With r2SCAN+D4, we obtain for La₃Hg₃Sb₄ [I4̄3d] a ΔEf of -0.7 eV/atom.
Calculations on NiAgPd₂Au₂ [P3m1] with DFT-PBEsol yield a ΔEf of 0.0 eV/atom.
Calculations on HfNbSnS₆ [P3̄1c] with rev-vdW-DF2 yield a ΔEf of -1.1 eV/atom.
Calculations on Ta₂Pd₂AlIn [P4̄m2] with SevenNet-l3i5 (machine-learned potential) yield a ΔEf of -0.2 eV/atom.
With DFT-r2SCAN, we obtain for Ba₂RhZnSe₆ [Fm3̄m] a ΔEf of -1.0 eV/atom.
With PBEsol+D3(BJ), we obtain for Cd₃GeO₄ [P1] a ΔEf of -1.2 eV/atom.
With DFT-r2SCAN, we obtain for Pb₅CdSn₂Te₈ [Cm] a ΔEf of -0.4 eV/atom.
With DFT-PBEsol, we obtain for HgSnSTe [I4̄m2] a ΔEf of -0.2 eV/atom.
With MS-B86bl, we obtain for Ti3Nb2C4 [C2/m] (remark: doubtful: it includes the strain energy of another functional's geometry) a ΔEf of -0.8 eV/atom.
With DFT-PBEsol, we obtain for TaVSe₅ [P1̄] a ΔEf of -0.5 eV/atom.
Calculations on CsVCl6 [F-43m] with DFT-r2SCAN yield a ΔEf of -1.5 eV/atom.
Calculations on SrCaBeP₂ [Cmc2₁] with PET-MAD-S 1.6 (machine-learned potential) yield a ΔEf of -1.1 eV/atom.
With vdW-DF2, we obtain for MoAu4 [I4/m] a ΔEf of 0.3 eV/atom.
Calculations on HfIr₆Sn [P4/mmm] with DFT (LDA) (remark: doubtful: it includes the strain energy of another functional's geometry) yield a ΔEf of -0.4 eV/atom.
With DFT-PBEsol, we obtain for Mn₂Co₄AlGe [R3̄m] a ΔEf of -0.3 eV/atom.
With DFT-r2SCAN, we obtain for K3BAs2 [C2/c] a ΔEf of -0.5 eV/atom.
With DFT-HSE06, we obtain for MoWSi2C4 [P3m1] (remark: doubtful: it includes the strain energy of another functional's geometry) a ΔEf of 0.2 eV/atom.
With BEEF-vdW, we obtain for Mg₂LuSbO₆ [R3] a ΔEf of -2.6 eV/atom.
In experiments on HgS (P3121), the formation enthalpy is -58.2 kJ/mol, or -0.302 eV/atom (298 K, red form). With MACE-MPA-0 (machine-learned potential), we obtain for HgS [P3m1] a ΔEf of -0.1 eV/atom.
With DFT-PBEsol, we obtain for VCo₅Al₂ [R3̄m] (remark: doubtful) a ΔEf of -0.3 eV/atom.
With DFT-r2SCAN, we obtain for V4Ni3 [P6/mmm] a ΔEf of -0.2 eV/atom.
With DFT-HSE06, we obtain for Sc3YGaN5 [Imm2] a ΔEf of -1.6 eV/atom.
Calculations on MgPb₂ZnSe₄ [I4̄] with DFT-r2SCAN yield a ΔEf of -0.8 eV/atom.
Calculations on SnGeSSe₃ [P2₁/m] with DFT (LDA) (remark: doubtful: it includes the strain energy of another functional's geometry) yield a ΔEf of -0.3 eV/atom.